Calculated properties

4H-silicon carbide, Ti_Si-H_i associate, 4H polytype, charge 0, spin 1/2, on the quasi-cubic site of Si, about Cs symmetry, nucleus: Si with 4 C at 1.84 to 1.93 Å, 2.83 Å from the atom with the most spin by DD-PBE0 on HSE06 geometries (remark: this charge is never the stable one; the isotropic part lacks core polarization) => isotropic ²⁹Si hyperfine coupling a -46.2 MHz, axial ²⁹Si hyperfine coupling b (A∥ = a + 2b) -1.20 MHz
silicon, Ga_Si-Mn_i associate, charge +1, spin 5/2, about C3v symmetry, nucleus: Si with 4 Si at 2.36 to 2.42 Å and 1 Mn at 2.82 Å, 2.82 Å from the atom with the most spin, mean of 3 alike by HSE06 (remark: the isotropic part lacks core polarization) => isotropic ²⁹Si hyperfine coupling a -4.53 MHz, axial ²⁹Si hyperfine coupling b (A∥ = a + 2b) -0.81 MHz